PBEsol gives CdZnO2 [P3m1] (-1.5% biaxial strain in the (0001) plane) a (0001) out-of-plane strain of 1.434 %.
revPBE gives elpasolite Cs2F6NaY [Fm-3m, #225] a CBM effective mass of 0.49 m₀.
HSE06@PBE predicts that CdO4Sn2Zn [P4mm, #99] (under 1.5 GPa pressure) has a computed energy gap of 1.55 eV.
PBEsol gives AgP2 [P21/c, #14] (+1% biaxial strain parallel to (001)) a maximum distance from Ag to its first-shell neighbors of 2.799 Å and a (001) out-of-plane strain of -1.158 %.
PBEsol predicts that C2CrMoS2 [P2/m, #10] has an E_form of 0.46 eV/atom.
PET-OMAD-S+D3(BJ) (machine-learned potential) gives BaO6PbSn2 [Amm2, #38] (-0.5% biaxial strain parallel to (001)) a cell volume per atom of 13.5 Å³ per atom.
r2SCAN predicts that CaP4Pd4Zr [C2/m, #12] (ε_biax = +1% in the (100) plane, all other strains zero) has a computed energy gap of 0.00 eV.
r2SCAN gives Cs3Sb [P63/mmc, #194] (remark: doubtful) a lattice parameter a of 8.703 Å.
r²SCAN+D3(BJ) predicts that MgSc2GeO6 [P21/c] (remark: doubtful: it includes the strain energy of another functional's geometry) has an E_form of -3.12 eV/atom.
PBEsol gives kalsilite (AlKO4Si) [P63, #173] (ε_biax = +2% in the (0001) plane, all other strains zero) a static dielectric constant ε0 of 8.2.
MACE-MPA-0+D3(BJ) (machine-learned potential) gives Al2InN4Sc [P3m1, #156] an E_form of -1.15 eV/atom.
PBE predicts that Ti2GeO6 [C222] (on the lattice of Ti2SnO6) (remark: without LO-TO splitting) has a maximum zone-center phonon frequency (no LO-TO splitting) of 853 cm-1.